Computed values

formula  space group  system  functional  remark  electron affinity (EA) [eV]
tetragonal ordered Mg0.5Cd0.25Zn0.25Se(100) surface  I-42m  slab thickness = 5.9 Å  DFT-PBEsol  -  4.92
orthorhombic SrMoO4(100) surface  Cmcm  slab thickness = 3.8 Å  DFT-PBEsol  -  2.94
triclinic Bi3Sb3S2Te7  P1  freestanding sheet, 2-layer-thick film  r2SCAN+D3(BJ)  doubtful  4.17
orthorhombic Sr2ZnPAs(100) surface  Cmc2_1  slab thickness = 8.4 Å  DFT-HSE06  -  2.23
orthorhombic Ba2CdBi2(100) surface  Cmc2_1  slab thickness = 5.0 Å  DFT-HSE06  -  1.67
cubic KBaSb(110) surface  F-43m  slab thickness = 14.4 Å  MGGAC  -  1.63
RbZnInAs2  C2/m  (100) surface, 20.2 Å film  DFT-HSE06  -  3.09
monoclinic ordered Hg0.4Zn0.6Se0.6Te0.4(010) surface  Cm  slab thickness = 6.3 Å  DFT-PBEsol  -  4.04
tetragonal Sr2MgRhO6(100) surface  I4/m  slab thickness = 5.5 Å  DFT-r2SCAN  not the ground state  5.54
Na2Nb2Se3S  P3m1  (11-20) surface, 8.7 Å film  DFT-PBEsol  -  4.00
monoclinic CuBiO3(001) surface  P2_1/c  slab thickness = 12.6 Å  DFT-PBEsol  -  4.95
Hg2ZnS3  Cmc21  (100) surface, 12.1 Å film  PBEsol+SOC  -  4.75
monoclinic Y2LuScO6(010) surface  P2_1/c  slab thickness = 8.2 Å  DFT-r2SCAN  -  2.00
NaLiBe2P2  P-3m1  (11-20) surface, 3.6 Å film  DFT (LDA)  -  2.55
tetragonal BeGeN2(110) surface  I-42d  slab thickness = 8.9 Å  r2SCAN+SOC  -  3.66
monoclinic SbSe2  C2/m  freestanding sheet, 4-layer-thick film  r2SCAN+D3(BJ)  -  3.96
tetragonal Rb2SrSnTe4(001) surface  I-42m  slab thickness = 11.9 Å  rev-vdW-DF2  -  4.21
Ca3SnSe4  P4/mmm  (110) surface, 14.7 Å film  DFT-r2SCAN  -  2.99
tetragonal SrAg2Te2(100) surface  I4/mmm  slab thickness = 8.4 Å  HLE17  -  4.04
InGa2TeSe2  Cm  sheet, 2 layers  vdW-DF-cx  doubtful  3.93
CdZn2O3  I-4m2  (100) surface, 8.3 Å film  WC  -  4.49
AsP5  -  freestanding sheet  TASK  doubtful  3.84
trigonal ordered Mg0.5Cd0.25Hg0.25Se(11-20) surface  P3m1  slab thickness = 8.6 Å  DFT (LDA)  -  4.52
monoclinic ZrSnS4  C2/m  freestanding sheet, 2-layer-thick film  r2SCAN+D3(BJ)  -  5.36
orthorhombic ordered Rb0.5Li0.5Cl(100) surface  Cmcm  slab thickness = 4.1 Å  DFT-PBEsol  -  1.80
monoclinic NiSiO3(001) surface  C2/c  slab thickness = 7.3 Å  DFT-HSE06  doubtful: the cells may differ in a second way, such as a distortion that only some of them made, so their differences needn't come from the stated change  3.85
monoclinic Li2CaI4(110) surface  C2/m  slab thickness = 17.3 Å  DFT-HSE06  -  2.20
As2OS2  P1  sheet, 1 layer  DFT (LDA)  -  3.77
tetragonal YTaO4(100) surface  I4_1md  slab thickness = 10.4 Å  vdW-DF-cx  -  3.68
monoclinic ordered Cd0.4Hg0.4Zn0.2S(010) surface  Cm  slab thickness = 8.1 Å  HSE12s  -  4.19
monoclinic LaSeO3F(010) surface  P2_1/m  slab thickness = 11.1 Å  DFT-r2SCAN  doubtful: the cells may differ in a second way, such as a distortion that only some of them made, so their differences needn't come from the stated change  2.25
orthorhombic CrSbS3(001) surface  Pnma  slab thickness = 12.5 Å  DFT (LDA)  -  4.42